Simulation summary

NbCoAs in Pnma, Al as a dilute alloying solute
functional: r2SCAN meta-GGA
remark: it replaces As
dissolution energy at saturation: 0.60 eV
volume change: 0.3 Å³ per solute atom

2H-TaS2 in P63/mmc, dilute Sb solute
functional: r2SCAN+rVV10
remark: it replaces Ta
dissolution energy at saturation: 1.49 eV
volume change: 6.0 Å³ per solute atom

Sc4GeS2 in Cmcm, dilute boron-on-sulfur substitution
functional: r2SCAN meta-GGA
dissolution energy at saturation: 0.88 eV
volume change: -4.0 Å³ per solute atom

Ti3Se4 in C2/m, Sn as a dilute alloying solute
functional: r2SCAN meta-GGA
remark: it replaces Se
dissolution energy at saturation: 1.08 eV
volume change: 3.5 Å³ per solute atom